First-principles data

DFT (r2SCAN) run on B1 Nb1 Ta1 (Cmcm, No. 63) finished: cell volume per atom = 14 A^3/atom
DFT (r2SCAN) run on Ir2 Zn1 Zr2 (Immm, No. 71) finished: cell volume per atom = 18 A^3/atom
DFT (r2SCAN) run on Fe1 Mn5 Rh6 (Immm, No. 71) finished: cell volume per atom = 14 A^3/atom
DFT (r2SCAN) run on Al7 Ga2 V2 (C2/m, No. 12) finished: cell volume per atom = 16 A^3/atom
DFT (r2SCAN) run on Cr5 P6 V5 (Amm2, No. 38) finished: cell volume per atom = 12 A^3/atom
r²SCAN+rVV10 run on Lu1 Rb1 Te2 (P63/mmc, No. 194) finished: cell volume per atom = 35 A^3/atom
r²SCAN+U run on Li2V3SbO8 (R-3m) finished: cell volume per atom = 11 A^3/atom
DFT (r2SCAN) run on Pd5Au5In2 (C2/m) finished: cell volume per atom = 17 A^3/atom
DFT (r2SCAN) run on B4 Mo1 Ti3 (Pm, No. 6) finished: cell volume per atom = 10 A^3/atom
DFT (r2SCAN) run on Sr3CaRe2N6 (P-3m1) finished: cell volume per atom = 19 A^3/atom
DFT (r2SCAN) run on Cr6 Dy1 Ge6 (Amm2, No. 38) finished: cell volume per atom = 16 A^3/atom
DFT (r2SCAN) run on Ge4 Hf2 Ni4 Zr1 (Immm, No. 71) finished: cell volume per atom = 15 A^3/atom
DFT (r2SCAN) run on In3 Rh4 Y1 (P4/mmm, No. 123) finished: cell volume per atom = 17 A^3/atom
DFT (r2SCAN) run on Sc4Cu2AuZn (R-3m) finished: cell volume per atom = 18 A^3/atom
DFT (r2SCAN) run on Ag1 Ca1 In5 (P4/mmm, No. 123) finished: cell volume per atom = 25 A^3/atom
DFT (r2SCAN) run on Al1 Cu1 Fe1 S4 (P4122, No. 91) finished: cell volume per atom = 17 A^3/atom
DFT (r2SCAN) run on Ge2 In2 La3 Pt4 (P-3m1, No. 164) finished: cell volume per atom = 23 A^3/atom
DFT (r2SCAN) run on Bi2 Ni1 Pt1 (P-3m1, No. 164) finished: cell volume per atom = 21 A^3/atom
r²SCAN+U+rVV10 run on CdMn3I8 (R-3m) finished: cell volume per atom = 35 A^3/atom
DFT (r2SCAN) run on Mg2CoGe (P63/mmc) finished: cell volume per atom = 16 A^3/atom
r²SCAN+rVV10 run on La1 S4 Ta1 (I41/amd, No. 141) finished: cell volume per atom = 28 A^3/atom
DFT (r2SCAN) run on Au17 La2 (R-3m, No. 166) finished: cell volume per atom = 20 A^3/atom
DFT (r2SCAN) run on Ag2 Ba4 In1 (R-3m, No. 166) finished: cell volume per atom = 41 A^3/atom
r²SCAN+rVV10 run on Fr2ScBr5 (P4/mmm) finished: cell volume per atom = 40 A^3/atom
DFT (r2SCAN) run on Zr4Ir7Ga6 (Im-3m) finished: cell volume per atom = 16 A^3/atom
DFT (r2SCAN) run on Au1 Ba5 Pd2 (I4/mcm, No. 140) finished: cell volume per atom = 36 A^3/atom
DFT (r2SCAN) run on Cd1 Na4 Se6 Si2 (C2, No. 5) finished: cell volume per atom = 24 A^3/atom
r²SCAN+rVV10 run on FrRb2Sb (Fm-3m) finished: cell volume per atom = 44 A^3/atom
DFT (r2SCAN) run on Al5 Co1 Zr1 (P4/mmm, No. 123) finished: cell volume per atom = 16 A^3/atom
r²SCAN+rVV10 run on K3 Na1 Po2 (Ibam, No. 72) finished: cell volume per atom = 40 A^3/atom
DFT (r2SCAN) run on Al5 Fe1 Ni4 (P4/mmm, No. 123) finished: cell volume per atom = 12 A^3/atom
r²SCAN+rVV10 run on Ba2GaBi5 (I4mm) finished: cell volume per atom = 35 A^3/atom